Computed values

With HSE, we obtain for Ca3In3Sn2VO14 (P321) (remark: doubtful) an extinction coefficient at 589 nm of 0.000.
Calculations on Pb2CdZnSe4 (Pm) (at 2 GPa) with BLYP yield a theoretical band gap of 0.97 eV.
With GGA-PBEsol, we obtain for AgYPo2 (R-3m) a bulk modulus of 53 GPa.
With vdW-DF-C09, we obtain for PdPbF6 (R-3m) a volume of 13.2 Å³ per atom.